Simulation summary

We ran r²SCAN+rVV10 on tetragonal Na2SnSeCl2 [P4/nmm] and found that its ΔHf is -1.53 eV per atom.
We ran DFT-r2SCAN on monoclinic SbTeI [C2/m] and found that its high-frequency dielectric constant is 10.86.
When trigonal CuSi2I3 [P-3m1] is calculated with a calculation of effective masses (r²SCAN on HSE06+D3's structure, without spin-orbit coupling), the mh* along the lightest direction is 1.33 m₀, the maximum eigenvalue of the hole effective-mass tensor is 3.21 m₀, the splitting between the top two valence bands at the VBM is 0.00 eV, the smallest vertical gap to the next band up among states near the conduction band edge is 0.02 eV and the minimum splitting between the top two valence bands near the VBM is 0.00 eV.
When rhombohedral Ba2(BH4)As [R3m] is calculated with r²SCAN+D3, the average volume per atom is 18.9 Å^3/atom.
When triclinic Li4MoO5 (lithium molybdenum oxide) [P-1] is calculated with DFT-HSE06, the ΔHf is -2.13 eV per atom.
When cubic Na3TaSe4 (sodium tantalum selenide) [I-43m] is calculated with DFT-r2SCAN (remark: without LO-TO splitting), the top zone-centre optical mode is 268 cm^-1.
We ran r²SCAN+rVV10 on orthorhombic Cs2GeBrCl3 [Aem2] and found that its computed energy gap is 2.36 eV.
We ran DFT-r2SCAN on orthorhombic PbCuScS3 (lead copper scandium sulfide) [Cmcm] and found that its high-frequency dielectric constant is 10.13, its wavenumber of the lowest optical phonon at the Γ point is 14 cm^-1 and its highest zone-centre vibrational frequency including the LO shift is 330 cm^-1.
We ran DFT-r2SCAN on cubic La3LuO (lanthanum lutetium oxide) [Pm-3m] (treated as non-magnetic) and found that its average volume per atom is 27.7 Å^3/atom.
We ran DFT-r2SCAN on hexagonal Y2BiSc3O9 (yttrium bismuth scandium oxide) [P63cm] and found that its magnetization M is 0.00 μB/atom.
When thortveitite-type Zn2P2O7 is calculated with DFT-r2SCAN, the ΔHf is -2.18 eV per atom. As measured, Zn2P2O7 (C2/c) has a formation enthalpy of -600 kcal/mol (single crystal, 298.15 K).
When Hf2GeAs3 [P-4m2] is calculated with isotropic Eliashberg theory in PBEsol, the isotropic Eliashberg Tc is 0.9 K.